Relaxed structures from a DFT study of the aqueous oxidation of the Si-C bond of SiF3-CH2SiH3 (a cluster model of SiC or SiCO) by peracetic acid; 3 further explicit waters, multistep oxidation

They can include metastable forms and fragments. Learned potentials proposed many of the starting structures.

The reactants' complex (3 C, 3 F, 15 H, 6 O and 2 Si atoms, singlet), relaxed in B3LYP-D4 in a continuum of water:
29
pbc="F F F"
F -0.192 -0.716 2.477
Si -1.189 0.46 2.062
F -0.471 1.817 2.504
F -2.432 0.319 3.061
C -1.688 0.405 0.321
Si -3.004 -0.858 -0.164
O 2.238 0.108 -1.869
O 1.672 1.414 -1.74
C 1.576 1.831 -0.458
C 0.986 3.205 -0.394
O 1.9 1.152 0.495
O 2.615 -1.53 0.865
O 0.446 -2.954 0.019
O 0.132 -1.395 -2.163
H -0.79 0.206 -0.288
H -2.057 1.408 0.042
H -3.205 -0.816 -1.631
H -4.284 -0.539 0.514
H -2.577 -2.221 0.238
H 2.749 -1.541 1.825
H 1.099 3.744 -1.343
H -0.087 3.097 -0.17
H 1.458 3.758 0.429
H 2.396 -0.596 0.652
H -0.271 -2.85 0.662
H 1.217 -2.466 0.408
H 0.175 -2.02 -1.39
H 1.412 -0.471 -2.011
H 0.175 -1.953 -2.954

The products' complex (3 C, 3 F, 15 H, 6 O and 2 Si atoms, singlet), relaxed in B3LYP-D4 in a continuum of water:
29
pbc="F F F"
F -2.765 -1.898 -1.344
Si -1.172 -1.433 -1.211
F -0.692 -2.984 -1.083
F -1.225 -0.698 -2.661
C -2.563 -0.289 0.916
Si -2.798 -1.607 2.254
O -1.358 -0.527 0.155
O 1.287 1.413 -1.78
C 1.677 2.406 -1.155
C 2.166 3.647 -1.842
O 1.695 2.473 0.154
O 2.144 -1.873 0.766
O 0.793 0.499 1.52
O 0.623 -1.02 -1.218
H -3.439 -0.243 0.253
H -2.453 0.702 1.384
H -2.898 -2.952 1.633
H -1.638 -1.595 3.18
H -4.041 -1.316 3.014
H -0.005 0.16 1.05
H 3.177 3.89 -1.483
H 2.171 3.511 -2.929
H 1.51 4.49 -1.572
H 0.882 -0.05 -1.349
H 1.883 -2.708 1.188
H 1.335 1.633 0.629
H 1.416 -0.254 1.469
H 3.086 -1.973 0.553
H 1.2 -1.4 -0.491

An intermediate (3 C, 3 F, 15 H, 6 O and 2 Si atoms, singlet), relaxed in B3LYP-D4 in a continuum of water:
29
pbc="F F F"
F -2.312 1.808 0.227
Si -1.941 0.246 0.569
F -3.345 0.101 1.506
F -2.553 -0.799 -0.538
C -0.809 -0.224 1.976
Si -0.42 1.171 3.163
O -0.424 0.399 -0.461
O -0.694 0.853 -1.796
C -0.302 -0.023 -2.734
C -0.565 0.511 -4.11
O 0.209 -1.102 -2.49
O 2.094 1.097 0.111
O 2.764 -1.209 0.796
O 0.935 -2.535 -0.287
H -1.301 -1.019 2.561
H 0.153 -0.618 1.616
H 0.429 0.682 4.282
H 0.319 2.262 2.474
H -1.658 1.753 3.746
H 2.113 1.752 0.827
H -1.083 1.477 -4.087
H -1.165 -0.229 -4.66
H 0.402 0.617 -4.626
H 1.131 0.941 -0.086
H 2.526 -0.203 0.564
H 2.723 -1.311 1.763
H 1.991 -1.798 0.375
H 0.195 -2.647 0.331
H 0.589 -1.953 -1.01

An intermediate (3 C, 3 F, 15 H, 6 O and 2 Si atoms, singlet), relaxed in B3LYP-D4 in a continuum of water:
29
pbc="F F F"
F -0.713 -2.458 -0.646
Si -1.006 -0.798 -0.441
F -1.31 0.9 -0.607
F -2.659 -1.069 -0.514
C -0.656 -0.747 1.417
Si -2.089 -1.221 2.509
O 0.814 -0.467 -0.787
O 1.139 -0.299 -2.177
C 0.082 -0.487 -2.938
C 0.317 -0.367 -4.397
O -1.009 -0.747 -2.412
O 2.428 0.489 2.857
O -0.009 2.962 0.517
O 2.029 1.431 0.493
H 0.178 -1.428 1.658
H -0.338 0.263 1.722
H -3.225 -0.269 2.381
H -1.69 -1.22 3.947
H -2.6 -2.585 2.207
H 1.267 2.124 0.573
H 0.056 -1.327 -4.868
H 1.36 -0.108 -4.613
H -0.362 0.404 -4.795
H 1.611 0.67 -0.036
H 3.313 0.113 2.991
H -0.349 3.16 1.403
H -0.611 2.273 0.151
H 1.816 -0.257 2.978
H 2.217 1.065 1.43

A reactant or product on its own (1 C, 3 F, 5 H, 1 O and 2 Si atoms, singlet), relaxed in B3LYP-D4 in a continuum of water:
12
pbc="F F F"
F 2.467 0.336 2.154
Si 1.94 -0.448 0.885
F 2.972 -0.203 -0.295
F 2.014 -1.998 1.218
O 0.472 0.058 0.549
C -0.413 -0.315 -0.542
Si -1.923 0.823 -0.514
H 0.125 -0.225 -1.5
H -0.712 -1.369 -0.419
H -2.814 0.439 -1.637
H -2.64 0.669 0.776
H -1.488 2.232 -0.672
